Simulation summary

| Crystal | Space group | Case | Method | Result |
|---|---|---|---|---|
| MgRh4Al3 | P4/mmm, no. 123 | - | PET-MAD-S 1.6 (machine-learned potential) | volume per atom 13.5 A^3/atom |
| CuTi4Al5 | P4/mmm, no. 123 | - | r²SCAN | ΔHf -0.42 eV/atom |
| NiRh7Pd2 | C2 | +0.8% biaxial strain in the (001) plane | GGA-PBEsol | volume per atom 13.6 A^3/atom |
| MnCo2Ni | I-4m2, no. 119 | - | LDA | volume per atom 9.9 A^3/atom |
| WVO4 | I41md, no. 109 | [100] axis strained uniaxially by +3% | TASK | electronic density of states near the Fermi level (within about 0.4 eV) 0.361 states/eV per atom |
| MgMn2O8 | P-3m1, no. 164 | - | DD-RSH-CAM | theoretical lowest direct bandgap 4.509 eV |
| ordered Sb2Se0.5Te2.5 | Imm2, no. 44 | 3 GPa | r²SCAN | a-axis lattice constant 4.194 angstrom; cell length b 6.137 angstrom; lattice parameter c 22.71 angstrom; volumetric mass density 6.841 g/cm³; ⟨dNN⟩ 2.998 angstrom; distance from selenium to the closest atom in its first coordination shell 2.914 angstrom |
| ordered Sn0.5Ge0.5Bi2Se4 | - | two-dimensional structure, +4% in-plane biaxial strain | rev-vdW-DF2 | strain energy 20.83 meV per atom; mean in-plane stress (σxx + σyy)/2 (negative in compression) 3.790 N/m |